First-principles data

PBEsol ΔSCF on r2SCAN+rVV10 geometries run on hydroxylated (-111) surface of monoclinic HfO2 (2.3 terminal OH/nm², 2.3 bridging OH/nm², 2.3 H2O/nm²), surface O atom (bonded to 3 Hf, and to Sn of the adsorbate; 1.6 Å below the adsorbate-free surface's top heavy atom) beside the adsorbed product of the step O-H* + Sn(NMe2)4 → O-Sn(NMe2)3* + HNMe2, coverage 0.76 × 10¹⁴ cm⁻² (remark: its lab check passed, but had no case like this; the product may have lower forms) finished: O 1s binding energy (referenced to the vacuum level of the adsorbate-free surface, calibrated to one measured line) = 534.73 eV, O 1s relative binding energy (substrate line set to zero) = -0.15 eV
r2SCAN+rVV10 run on one Ca atom on free-standing monolayer 1T-HfS2 with one S vacancy in the upper face (remark: this method missed its lab check) finished: energy at the penetration transition state, referenced to the free atom = -0.33 eV, ETS for penetration vs. bulk Ca = 1.91 eV, relative energy of the pass-through transition state (zero: adatom on pristine sheet) = 3.35 eV
r2SCAN + Boltzmann transport run on MoCo2B4 in Immm (remark: this method missed its lab check) finished: λa at 295 K, electron mean free path from (ρλ)_a/ρph,a = 12.9 nm, EMFP at 295 K, ∥ b (ρλ product / phonon-limited resistivity) = 12.8 nm, c-axis electron mean free path at 295 K, ρλ/ρph = 15.0 nm, λe along a (current-weighted, T = 295 K) = 14.8 nm, current-weighted electron mean free path along the b axis at 295 K = 14.3 nm, current-weighted electron MFP along c at 295 K = 16.1 nm
r2SCAN+rVV10 run on S on O's site near the interface of amorphous HfO2 on monolayer WS2, 1.3 Å into the amorphous HfO2 from interface 1, at a site bonded to 3 Hf (remark: one site in one model; includes a wider rearrangement of the stack; the same calculation in HSE06 missed its lab check) finished: effective correlation energy U_eff at charge state +1 = -0.67 eV
DD-r2SCAN run on 4H-silicon carbide, O_i–C_i center, total spin moment of 1 μB in the +1 charge state and 0 μB in the 0 charge state finished: mass-weighted lattice relaxation ΔQ between the +1 and 0 charge states = 2.10 amu^½ Å, maximum ionic displacement between the +1 and 0 charge states = 0.41 angstrom
rev-vdW-DF2 run on I* on Si-terminated TaSi2(10-12) with CH3* preadsorbed at a coverage of 7.9 nm⁻², slab cell with a surface area of 1.53 nm² (remark: the surface itself rearranges; an adsorbed state may be short-lived; the layer has a lower arrangement that the search missed) finished: net QTAIM charge on the adsorbate = -0.46 e, adsorbate-induced work function change = 0.16 eV, highest harmonic vibrational frequency of the adsorbate = 99 cm-1
DD-PBE0 run on Cl_i in a-In-Ga-Zn-O (In:Ga:Zn = 2:3:1), site-averaged value (remark: a learned potential made the glass; not checked against measurements; a lower hop is often missed; one hop doesn't show how mobile it is) finished: minimum single-hop activation energy for Cl migration, q = -1 = 1.11 eV
r2SCAN+rVV10 run on bare (111)-oriented palladium surface, surface Pd atom (bonded to 9 Pd, and to F of the adsorbate; level with the adsorbate-free surface's top heavy atom; one of 8 alike) beside reacted ClF3 (split into Cl (on Pd) and 3 × F (on Pd)), coverage 0.95 × 10¹⁴ cm⁻² (remark: other products may be lower) finished: minimum Pd–Pd bond length = 2.66 angstrom, longest Pd-Pd bond distance = 2.84 angstrom, d(Pd–F_ads) = 2.20 angstrom
DFT-r2SCAN run on amorphous ternary oxide containing indium and zinc in a mole ratio of 1 to 1, O atom (bonded to 2 In and 2 Zn; 2.51 Å from the defect) at an O vacancy with one H 2.0 Å away (charge -1; as H on metal; the missing O was bonded to 1 In and 3 Zn; the metals nearest to the vacant site are In at 1.6 Å, Zn at 1.9 Å, Zn at 2.1 Å, Zn at 2.6 Å and Zn at 3.3 Å) (remark: not checked against measurements; a learned potential made the glass; it may ionize in a larger cell; metals trap two of the electrons, and in HSE06 such forms are almost never as stable as charge +1; without the cell's charged background, about 0.2 eV higher per unit of positive charge; with the core hole its sign may differ) finished: initial-state O 1s core-level binding energy shift relative to the O average in the defect-free film = 0.27 eV, O 1s binding energy shift in the initial-state approximation, relative to the same atom without the defect = -0.15 eV
PBE0-D3(BJ)/SMD//B3LYP-D4 run on oxidative attack of aqueous H2O2, together with HF, on the Si–Ge bond of the SiGe model cluster Si(GeH3)2(OH)-GeH3, 3 more explicit waters, c(etchant) = 1 mol/L, etchant preassembled, oxidation in multiple steps (remark: this method missed its lab check; a structure keeps a stray imaginary mode) finished: ΔG(TS2) vs. separated reactants, Ge–O bond forming, Si–Ge and O–O bonds breaking, 4 H transfers, T = 25 °C = 80.0 kJ mol⁻¹
PBEsol on HSE06 geometries run on monoclinic zirconia, Nb_Zr–Mg_Zr center, charge -2, spin 1/2, about C1 symmetry, nucleus: O with 1 Nb at 2.00 Å, 1 Zr at 2.00 Å and 1 Mg at 2.04 Å, 2.0 Å from the atom with the most spin finished: ¹⁷O Fermi contact term = 2.54 MHz, A_dip(¹⁷O) (A∥ = A_iso + 2A_dip) = -1.90 MHz, ¹⁷O quadrupolar coupling constant CQ = 1.43 MHz, net unpaired spin inside the atomic Voronoi polyhedron = 0.012 electrons
HSE06 at r2SCAN's lattice run on hafnium silicate in I41/amd, Ti_Hf–B_Si center, charge -1, C2v symmetry, local vibrational mode: the 2nd highest of 4, in a phonon gap (remark: its lab check passed, but had no case like this) finished: vibrational frequency in the harmonic approximation = 833 cm-1
r2SCAN+rVV10 run on polar orthorhombic (Pca21) Hf0.5Zr0.5O2 with Al on 6.25% of the cation sites and Cl on 3.12% of the anion sites, 0 GPa, Hf15Zr15Al2O62Cl2 quasirandom supercell, single configuration, single domain, 1-axis on the long axis, 3-axis on the polarization vector as defined from cubic fluorite (remark: not checked against measurements) finished: piezoelectric stress constant e33 = -1.90 C/m2, piezoelectric stress constant e31 = -2.67 C/m2, piezoelectric stress constant e32 = -2.10 C/m2, piezoelectric stress constant e15 = -0.47 C/m2, piezoelectric stress constant e24 = 0.48 C/m2
HISS run on silicon-I, Sn_Si–Au_Si center, total spin moment of 2 μB in the +1 charge state and 1 μB in the 0 charge state (remark: the spin is unsure; the carrier changes its orbital on the way; such barriers missed their lab check, and real ones can be far lower) finished: non-radiative electron-capture barrier by Marcus theory, starting from charge state +1 = 0.96 eV, activation barrier for capture of a hole at charge 0, Marcus model = 0.13 eV
transition-state theory with Eckart tunneling on CCSD(T)//ωB97X-D3(BJ) run on the gas-phase ligand exchange TaH2I3 + SiH4 → TaH3I2 + SiH3I (remark: not checked against measurements; its basis overbinds saddles with such heavy atoms, so the barrier is probably too low) finished: log10 rate constant (cm3 molecule-1 s-1, 100 °C, high-P limit) = -25.6, log10 rate constant (cm3 molecule-1 s-1, 200 °C, high-P limit) = -23.1, log10 rate constant (cm3 molecule-1 s-1, 300 °C, high-P limit) = -21.4, log10 rate constant (cm3 molecule-1 s-1, 400 °C, high-P limit) = -20.2
harmonic transition-state theory on RPBE//rev-vdW-DF2 run on reaction HI* → H* + I* on Rh(111) precovered with 1.9 (Cp) per nm², slab cell with a surface area of 1.57 nm² (remark: the saddle is mainly another motion than the bond's breaking) finished: log10 of the reverse rate constant in s⁻¹ at 300 °C, per site at unit coverages = -4.3